{"formula": "pristine Si(100) in the p(2×2) buckled-dimer reconstruction after an uptake of 13.5 Br atoms nm⁻²", "case": "recoil ejection of Br from the surface, single trajectory, topmost Br bonded to 1 surface Si atom and given 5.369 eV of kinetic energy along the outward normal, 1.18 nm² supercell, T = 0 K", "xc": "r2SCAN molecular dynamics", "outward z-displacement of Br at time 15.6 fs [Å]": 0.54, "outward z-displacement of Br at time 33.2 fs [Å]": 1.07, "outward z-displacement of Br at time 50.58 fs [Å]": 1.51, "outward z-displacement of Br at time 78.3 fs [Å]": 2.06, "outward z-displacement of Br at time 110.1 fs [Å]": 2.52, "outward z-displacement of Br at time 157.79 fs [Å]": 3.02}